Simulation summary

crystal, space group, method, cell volume per atom [Å³ per atom]
orthorhombic ordered W0.5Mo0.5Se3, No. 51, DFT-PBE, 37.8